Simulation summary

When Ti 2p core electrons in FeTi4S8 (C2/m, #12) (reference: titanium, in space group 194) is calculated with r2SCAN meta-GGA, the E_B referred to the Fermi level is 454.34 eV, the core-level shift is 0.54 eV, the initial-state CLS is 1.30 eV and the final-state contribution to the core-level shift is -0.77 eV. We ran HSE06 hybrid DFT on the P 2p3/2 core level of rock-salt LaP (Fm-3m) and found that its E_B referred to the Fermi level is 126.76 eV.